crystal	symmetry	system	functional	result
tetragonal ordered Hg0.5Zn0.5Se0.5Te0.5	P-4m2	substitutional Li on the Zn site (LiZn) (next to 4 Se), 1 in 8	DFT-r2SCAN	a 4.318 angstrom; lattice parameter c 12.33 angstrom; avg. dopant–NN distance (4 neighbors) 2.543 angstrom; lattice volume change on a per-atom basis -0.136 %
tetragonal As2CdRb2Sr	P-4m2	-	DFT-r2SCAN	a 4.959 angstrom; lattice parameter c 8.211 angstrom
BaTa2O6	P-31m	Ru substituting for Ta, 16.7% Ru	DFT-HSE06	a 5.319 angstrom; lattice parameter c 5.705 angstrom; avg. dopant–NN distance (6 neighbors) 1.941 angstrom; lattice volume change on a per-atom basis -0.808 %
hexagonal C2Nb4PZn	P-6m2	-	DFT-r2SCAN	a 3.237 angstrom; lattice parameter c 12.45 angstrom
monoclinic BaO6Sr5	C2/m	substitutional S on the O site (SO) (site 1 of 2), 1 in 18	DFT-r2SCAN	a 6.499 angstrom; unit-cell parameter b 11.22 angstrom; lattice parameter c 6.488 angstrom; avg. dopant–NN distance (6 neighbors) 2.820 angstrom; lattice volume change on a per-atom basis 3.474 %
Ti2W2C3	R3m	-	DFT-r2SCAN	a 3.049 angstrom; lattice parameter c 29.61 angstrom
orthorhombic AuCo2Sc5	Fmmm	substitutional Ni on the Au site (NiAu), 1 in 4	DFT-r2SCAN	a 9.591 angstrom; unit-cell parameter b 9.594 angstrom; lattice parameter c 13.02 angstrom; avg. dopant–NN distance (10 neighbors) 2.915 angstrom; lattice volume change on a per-atom basis -1.006 %
monoclinic ordered Mg0.375Cd0.25Zn0.375Se	Pm	substitutional Ga on the Zn site (GaZn) (site 2 of 3), 1 in 6	DFT-r2SCAN	a 7.257 angstrom; unit-cell parameter b 4.188 angstrom; lattice parameter c 13.82 angstrom; avg. dopant–NN distance (4 neighbors) 2.599 angstrom; lattice volume change on a per-atom basis 1.307 %